antiperovskite Ca₃SnO, interstitial Ca (Caᵢ), in the growth that favours it most by r2SCAN with HSE06 band edges (remark: further charges may be stable) => defect formation energy at the valence band maximum (q = +2) 4.89 eV